DFT-HSE06 run on Ga3AlP4 [P-43m], Cr substitutional on Al, atomically ordered alloy (remark: less sure for a partly filled d or f shell; this method missed its lab check) finished: (+1/0) donor level above the valence band = 0.33 eV, (+1/0) donor level below the conduction band = 1.96 eV, (0/-1) acceptor level above the valence band = 1.13 eV, (0/-1) acceptor level below the conduction band = 1.15 eV
ωB97M-V/SMD//B3LYP-D4 run on the aqueous cleavage of the Si-Ge bond of SiH2(GeH3)-GeH3 (a cluster model of SiGe) by water, no further explicit waters, etchant at 1 mol/L, direct path with no adduct (remark: this method missed its lab check; ωB97M-V's barriers for Ge and SiGe are far above those from measured etch rates) finished: largest free energy barrier at 25 °C measured from the reactants or any preceding minimum = 161.1 kJ mol⁻¹, decadic logarithm of the Eyring–Polanyi rate per bond in s⁻¹ at 25 °C in neat water = -15.4
LAK on r2SCAN geometries run on non-crystalline In–Ga–Zn oxide with [In]:[Ga]:[Zn] = 5:1:6, Zn atom (bonded to 4 O; 2.85 Å from the defect) at an O vacancy holding one H (charge +1; as H on metal; the missing O was bonded to 2 In and 2 Zn; nearest metals In at 1.8 Å, In at 2.1 Å, Zn at 2.4 Å, Zn at 2.7 Å and Zn at 2.9 Å) (remark: such values missed their lab check; a learned potential made the glass; includes a lasting rearrangement of the glass; the sign means little, as η is near 1) finished: electric quadrupole interaction constant C_Q(⁶⁷Zn) = 13.6 MHz
DFT-HSE06 run on wurtzite GaN, complex of a Ge substitutional on Ga and a Fe substitutional on Ga, charge 0, spin 2, about C1 symmetry, nucleus: Ga with 4 N at 1.91 to 1.96 Å, 3.19 Å from the atom with the most spin (remark: the isotropic part lacks core polarization) finished: Fermi contact term for ⁶⁹Ga = 8.15 MHz, b(⁶⁹Ga) (axial hf term, A∥ = a + 2b) = 0.73 MHz
PBE0-D3(BJ)//ωB97X-D3(BJ) run on exit-channel complex of the gas-phase GaH(C2H5)2 + BH3 → GaH2(C2H5) + BH2CH2CH3 ligand exchange, singlet spin state (remark: not checked against measurements) finished: H(298 K) − ΣH(free reactants, 298 K) = -165.0 kJ mol⁻¹
HISS run on Si vacancy (V_Si) near the Al2O3/4H-SiC(0001) interface, 4H-SiC(000-1)/Al2O3, C face, interface 2, 1.4 Å inside the SiC, site coordination 4 C (remark: one site in one model; a metastable level in HSE06; the defect moves or rebonds away from this site; includes a wider rearrangement of the stack; not converged with the cell's size; the same calculation in HSE06 missed its lab check) finished: +2/+1 trap level above the valence band edge of 4H-SiC = 3.33 eV
PBE0-D3(BJ)//ωB97X-D3(BJ) run on gas-phase conversion of SiH3F to SiH4 via protonolysis by H2 with release of HF (remark: the same calculation in ωB97M-V missed its lab check on activation energies) finished: ΔH‡(298 K) relative to separated reactants on the singlet surface = 225.5 kJ mol⁻¹
RPBE//rev-vdW-DF2 run on elementary step SiH3N(CH3)2* ⟶ N(CH3)2* + SiH3* on NbSi2(10-12) (Si termination) precovered with 7.8 CH3/nm², 1.53 nm² surface supercell (remark: the surface itself rearranges; the saddle has no imaginary mode on a rigid slab; the layer rearranges into a higher form than its reference, and a lower one may exist; may include a further rebuilding of the surface) finished: ETS − EIS, with the adsorbed reactant as initial state = 2.75 eV
HSE06 on r2SCAN+rVV10 geometries run on cubic zinc-blende AlN with 12.5% of the cations substituted by Mg and 4.17% by W, relaxed lattice parameters and positions (zero stress), one Al40Mg6W2N48 SQS, no configurational averaging (remark: this method missed its lab check) finished: calculated band-gap energy (counting any defect levels) = 2.11 eV
PBE0-D3(BJ)//ωB97X-D3(BJ) run on an intermediate of the gas-phase ligand exchange Ir(acac)(cod) + SiH(CH3)3 → IrH(cod) + Si(CH3)3(OC(CH3)(CHC(CH3)(O))), singlet, whose only reacting bonds are the old Ir-O and the new Ir-H; acac: acetylacetonate, cod: 1,5-cyclooctadiene (remark: not checked against measurements) finished: H(298 K) − ΣH(free reactants, 298 K) = -29.2 kJ mol⁻¹
DFT-r2SCAN run on Ir at the Σ13 (510)[001] symmetric tilt grain boundary in bcc Mo, 1 solute atom per 0.76 nm² (remark: only its sign was checked against measurements) finished: free-surface minus interface segregation energy per solute atom (Rice-Wang, negative = embrittling), with the most stable site on either fracture surface = -0.48 eV, solute-induced change in work of separation, with the solute at its most stable site on either fracture surface = -0.10 J/m^2
r2SCAN+rVV10//rev-vdW-DF2 run on reaction NiCp2* + O* → Ni(Cp)* + cyclo[CH(O)CHCHCHCH]* on Ni(111) (remark: this method puts whole depositions too far uphill) finished: ΔE of reaction with adsorbates at infinite separation = -0.73 eV
LAK on r2SCAN geometries run on non-crystalline In–Ga–Zn oxide with [In]:[Ga]:[Zn] = 4:2:3, In atom (bonded to 5 O and 1 H; to 5 O without the defect; 2.01 Å from the defect) at interstitial H (charge -1; as H on metal; nearest metals Zn at 1.6 Å, In at 2.0 Å, Zn at 2.7 Å, Zn at 2.8 Å and Zn at 3.1 Å) (remark: such values missed their lab check, which had only other elements; a learned potential made the glass; usually not the lowest form at this charge; includes a lasting rearrangement of the glass) finished: ¹¹⁵In C_Q = -123 MHz
one-shot HSE06 on r2SCAN+rVV10 orbitals and geometries run on a free-standing (001) film of 6 cation layers cut from monoclinic (P21/c) Hf0.5Zr0.5O2, Hf and Zr in alternate planes, 2×1 cell, bare, doped with 1 Ge for Hf per 53 Å² cell, dopants in the second cation layer at the face with the lower vacuum level before doping (remark: the same calculation in r2SCAN+rVV10 missed its lab check) finished: segregation energy of germanium relative to the middle of the film, negative if favourable = -0.114 eV per Ge
DFT-r2SCAN run on F-43m ZnTe host with bromine incorporated at 3.12% of the tellurium lattice positions (5.6×10²⁰ cm⁻³), without spin-orbit coupling, r2SCAN+rVV10 cell size and shape kept as before doping, periodically spaced neutral dopants (remark: not checked against measurements) finished: number of conduction-band electrons per donor = 1
r2SCAN on HSE06 geometries run on w-AlN, complex of a S substitutional on N and a Li substitutional on Al, charge +2, spin 3/2, about C3v symmetry, nucleus: N with 3 Al at 1.90 to 1.94 Å and 1 Li at 2.05 Å, with the most spin, mean of 3 alike (remark: the ground state is unsure) finished: ¹⁴N quadrupole coupling constant e²qQ/h = 5.14 MHz, net unpaired spin inside the atomic Voronoi polyhedron = 0.720 electrons
RPBE on rescaled r2SCAN geometries run on Re [P6_3/mmc], N bound to a monovacancy, equilibrium vacancies, 1 bar NH3 + 1 bar H2, compound formation excluded (remark: not checked against measurements) finished: log10 of the equilibrium concentration of dissolved N in atoms per host atom at 100 °C = -42.7, log10 of the equilibrium concentration of dissolved N in atoms per host atom at 400 °C = -22.8, log10 of the equilibrium concentration of dissolved N in atoms per host atom at 800 °C = -13.4
CCSD(T)//ωB97X-D3(BJ) run on dissociative attachment process e + SbH2(NiPr2) → H⁻ + SbH(NiPr2) in the gas phase (remark: not checked against measurements) finished: thermochemical threshold Eth(0 K) = 1.87 eV
r2SCAN+rVV10 on rescaled r2SCAN geometries run on CoSi [P2_13], Cl bound to the Si vacancy, Cl with 7 Co and 3 Si neighbors, incl. vacancy formation, μ_Cl from HCl with H2 released, μ_Si from pure Si (remark: not checked against measurements) finished: solution energy E_sol excluding zero-point energy = 5.58 eV, solution energy E_sol with r²SCAN ZPE = 5.58 eV
r2SCAN+rVV10 with HSE06 band edges run on monoclinic As2Se3 [P2_1/c], Rh substitutional on As, 4e Wyckoff site, 3 Se neighbours, mean distance 2.42 Å (remark: less sure for a partly filled d or f shell; a charge may not be stable; an unsure finite-size correction) finished: (-3/-4) transition level above the valence band = 1.80 eV, (-3/-4) transition level below the conduction band = 0.20 eV
LC-ωPBE-D3(BJ)/SMD//B3LYP-D4 run on Sn–O bond cleavage in Sn(OH)3-OSn(OH)2CH3 (tin-oxo photoresist cluster model) by HCl in aqueous solution, 3 extra explicit H2O, [preassociated etchant] = 1 M, via initial coordination of the entering group to the metal (remark: this method missed its lab check; includes the metal's uptake of water; the metal may hold too few waters; forms with a further bridge, which can be much lower, were left out) finished: relative Gibbs energy of the pre-reactive complex (25 °C, separated reactants as zero) = -67.9 kJ mol⁻¹, ΔG of TS1 for Sn-Cl bond formation at 25 °C with respect to the separate reactants = -33.7 kJ mol⁻¹
r2SCAN+rVV10 run on α-Al2O3(0001) hydroxylated to 15.3 bridging OH/nm², reaction O-H* + Ta(OEt)5 → O-Ta(OEt)4* + EtOH (first ligand exchange), 1.37 nm² surface cell (remark: crowded by its periodic images) finished: TS bond length of the new H-O bond = 1.67 Å, TS bond length of the new Ta-O bond = 2.07 Å, TS bond length of the scissile O-H bond = 0.99 Å, TS bond length of the scissile Ta-O bond = 2.02 Å, imaginary wavenumber of the transition state (lower limit) = 1084 cm⁻¹
RPBE//rev-vdW-DF2 run on HBr* dissociation to Br* + H* on Si-terminated tetragonal WSi2(112) at a preadsorbed Br density of 6.4 nm⁻², 1.24 nm² surface supercell (remark: the surface itself rearranges; the layer has a lower arrangement that the search missed) finished: ETS − EIS, with the adsorbed reactant as initial state = 1.02 eV
BEEF-vdW on rev-vdW-DF2 geometries run on pristine Ta(110), ordered monolayer of the thiol C12H23F3S (R-SH → RS* + ½ H2, R = 12,12,12-trifluorododecyl) (remark: not checked against measurements; a small difference, which magnifies errors) finished: reaction energy per additional molecule as coverage goes from 3.26 to 3.72 nm⁻² (negative if favourable) = -2.2 eV, reaction energy per additional molecule as coverage goes from 3.72 to 4.35 nm⁻² (negative if favourable) = -2.9 eV
DFT-HSE06 run on N dangling bond backed by two Si, with the N replaced by O, near the interface of Si3N4 on polar GaN, amorphous Si3N4 on GaN(000-1) (N face), interface no. 2, 2.5 Å from the interface into the Si3N4 (remark: one site in one model) finished: total spin magnetic moment (q = +2) = 0.00 μB, shortest bond length of the O atom, to N, charge state +2 = 1.469 Å, IAO partial charge on O (charge state +2) = -0.55 e
DFT-HSE06 run on rhombohedral Sb2Te3, Bi substitutional on Sb, atoms exchanged with reservoirs of the pure elements (remark: an unsure finite-size correction; not checked against measurements) finished: defect formation energy at mid-gap = -0.31 eV, thermodynamically stable charge state at EF = E_VBM + Eg/2 = 0.00 e, E_f(q = 0, EF = E_VBM) = -0.31 eV
DFT-r2SCAN run on ZrN [Fm-3m], stretched along [110], otherwise unconstrained finished: E (small strain) = 357 GPa
r2SCAN ΔSCF run on monoclinic HfO2(010) slab contacted on both sides by TiN(001), with a surplus of 7.5 O atoms nm⁻², O atom (bonded to 3 Hf at 2.03 to 2.08 Å; 0.2 Å from the defect's centre; 4.2 Å into the monoclinic HfO2(010) from the electrode's outer plane) at an O vacancy (4.1 Å into the monoclinic HfO2(010) from the electrode's outer plane) in a stack (remark: atoms' shifts narrowly missed their lab check; one small model of the interface; includes a wider rearrangement of the stack; atoms move off their sites; the defect has rebonded away from its first site; a lower structure may be missing; the shift's zero is unsure by a few tenths of an eV) finished: O 1s core-level binding-energy shift ΔEB from the mean peak position 3 to 5.5 Å from the metal in monoclinic HfO2(010) with the defect absent = 0.01 eV
r2SCAN on HSE06 geometries run on o-HfO2 [Pca2_1], complex of H in an interstitial position and a Ti substitutional on Hf, charge -3, spin 1, about C1 symmetry, nucleus: H with 2 Hf at 1.96 to 1.97 Å and 2 O at 2.15 to 2.17 Å, part of the defect, 2.62 Å from the atom with the most spin (remark: the electron may be partly the host's own) finished: isotropic ¹H HFCC a_iso = -1.20 MHz, axial component b of the ¹H hyperfine tensor (with A∥ = a + 2b) = 4.12 MHz, net unpaired spin inside the atomic Voronoi polyhedron = 0.021 electrons
HSE06 on r2SCAN geometries run on non-crystalline In–Ga–Zn oxide with [In]:[Ga]:[Zn] = 1:3:2, O atom (bonded to 2 In and 2 Zn at 1.94 to 2.23 Å), defect-free, melt-quenched sample 8 (remark: such values missed their lab check; a learned potential made the glass) finished: ¹⁷O C_Q = -1.74 MHz
optB88-vdW//rev-vdW-DF2 run on Al(dmap)Cl2 adsorbed on Al-terminated Ni2Al3(10-11), dmap: 1-dimethylamino-2-propoxide (remark: the same calculation in rev-vdW-DF2 missed its lab check) finished: chemisorption or physisorption energy (negative if bound) = -2.20 eV, E_f relative to solid Al and gas-phase CH4, H2O, NH3, HCl and H2 molecules = -2.07 eV
DD-RSH-CAM run on InAl3P4 [P-43m], Y on Al's site, an ordered alloy finished: d_min(Y–P), q = 0 = 2.66 Å, distance of the Y atom from the lattice site, charge 0 = 0.03 Å